crystal  symmetry  theory  energy relative to the composition-weighted average of WInO4 and MoInO4 in their P21/c forms [meV atom⁻¹]
MoWIn2O8  P-1  r2SCAN meta-GGA  -42.09